SrPt2AlGe (P4/nmm) was studied in HLE17, where its density of states within about 0.2 eV of the Fermi level equals 0.515 states/eV per atom.